Simulation summary

When Na2Mg3(SO4)3(OH)2·4H2O (space group Cmc21) is calculated with r2SCAN, the density of states effective mass for electrons is 0.55 m_0, the effective conduction band density of states (300 K) is 1e+19 cm⁻³, the ΔE to next CB is 1.33 eV, the effective mass of a hole (m*_h) is 15 m_0, the valence band DOS mass is 11 m_0 and the hole effective density of states (Nv) at 300 K is 8.9e+20 cm⁻³.